SrPtO3 in Pnma, (100) surface by r2SCAN → surface energy σ 1.39 J m⁻²
PbAsO$_{2}$I (010) in Cc, monoclinic, against: water by HSE06, as a correction to r2SCAN+rVV10 → ionization energy I from DFT-HSE06 6.55 eV, HSE06 electron affinity 3.83 eV
La$_{2}$BiN in R$\bar{3}$m, rhombohedral by r2SCAN+rVV10 → bulk elastic modulus 76 GPa
high-pressure clinoenstatite (MgSiO$_{3}$) by NEVPT2 → position of the ³T_2(³F) band of Ni²⁺ 1.07 eV, E(³T_1(F)) of Ni²⁺ 1.82 eV, energy of the ³T_1(³P) absorption band of Ni²⁺ 3.41 eV
Ti$_{3}$CuAu$_{2}$ in Pmma, orthorhombic by r2SCAN → mean atomic volume 16.0 Å3/atom
HfS$_{2}$ in Pnma, orthorhombic by r2SCAN+rVV10 → area-weighted mean surface energy from the Wulff construction 0.49 J m⁻², percentage area of the main crystallographic form in the equilibrium habit 53 %, flatness of the equilibrium crystal shape 2.7, degree of elongation of the equilibrium particle shape 1.22, Wulff crystal sphericity 0.76, formation energy of a 5 nm nanoparticle -1.685 eV/atom
BiSe in R-3m, (0001) surface by r2SCAN+D4 → surface energy σ 0.16 J m⁻²
Mg$_{4}$Zr$_{4}$Ta$_{2}$Mo$_{6}$In$_{2}$C$_{9}$ in C2/m, monoclinic by r2SCAN → bulk elastic modulus 145 GPa
ordered FeGe$_{0.5}$Si$_{0.5}$ in P4/mmm, tetragonal by HSE06 → theoretical energy gap 0.00 eV
HfGaAl$_{2}$ in I4/mmm, tetragonal by r2SCAN → mean atomic volume 17.0 Å3/atom
Li$_{2}$(NH$_{3}$)$_{2}$Te (001) in C2/m, monoclinic, atoms: as cut by band alignment in G0W0 (on r2SCAN's bands) → G0W0 ionization potential 4.25 eV, EA (G0W0) -0.05 eV
Nb$_{2}$WO$_{8}$ in Pmn2$_{1}$, orthorhombic by r2SCAN → bulk elastic modulus 160 GPa